Computed values

Pb2Fe4Cr2O11 (R3)
functional: r2SCAN+U
largest atomic moment: 3.70 μB
magnetisation: 0.00 T
lead of parallel spins over the best other order: -222 meV per magnetic atom